At the RPBE//rev-vdW-DF2 level, the surface reaction Si₂H₆* → SiH₃SiH₂* + H* over PtSi(011), Si-terminated, axes b < a < c, with a preadsorbed Cl density of 6.3 per nm² (1.58 nm² cell) (remark: the clean surface was searched harder than the layer; it binds differently on the clean surface) shows a change in apparent activation energy relative to the clean surface, both measured from the gas phase of 0.99 eV.